{"compound": "WAl12", "space_group": "Im-3", "system": "Cd substituting for Al, 1 in 24", "method": "r2SCAN meta-GGA", "lattice constant a [Å]": 7.575, "mean distance from the doped site to its 11 nearest neighbours [Å]": 2.878, "change in volume per atom [%]": 1.444}
{"compound": "Ni12CrGe5", "space_group": "C2/m", "system": "near pair", "method": "DFT (PBEsol)", "density of states within about 0.4 eV of the Fermi level [states/eV per atom]": 0.730, "spin polarisation near the Fermi level [%]": 20.45, "net spin moment of the cell [μB]": 5.814, "largest spin moment on one atom [μB]": 2.232, "interaction energy of the pair (negative for attraction) [eV]": -0.034}
{"compound": "ordered In0.5Ga0.5Sb", "space_group": "I-42d", "system": "(110) face, 8.9 Å slab", "method": "DFT (PBEsol)", "electron affinity [eV]": 4.0}
{"compound": "KGdTe4", "space_group": "P4/nbm", "system": "(100) face, 13.5 Å slab", "method": "HSE06 hybrid DFT", "ionization potential [eV]": 5.0}